First-principles data

Crystal; Case; Functional; Remark; log10 of the uptake selectivity for Ru(0001) over SiOCH (ratio of rates) at 250 °C; log10 of the uptake selectivity for Ru(0001) over SiOCH (ratio of rates) at 350 °C
bare Ru(0001) against SiOCH (modelled by methylated amorphous SiO2 with 2.8 Si-CH3 and 1.4 OH per nm²); "initial uptake of bis(ethylcyclopentadienyl)ruthenium after the inhibitor hexafluoroacetylacetone (enol) (100 Pa; a layer with a one-molecule gap in each cell wherever it stays), precursor pressure at the surface 10 Pa"; transition-state theory on rev-vdW-DF2//r2SCAN+rVV10 (no better than guessing on published processes); "this method missed its lab check on sticking probabilities; first steps on ideal surfaces, not a film's selectivity; one patch of a glass that a learned potential made; the slab may have a lower form; this approach missed its lab check on selectivity; uptake on Ru(0001) may be too high; uptake on SiOCH may be too high"; 17.8; 15.0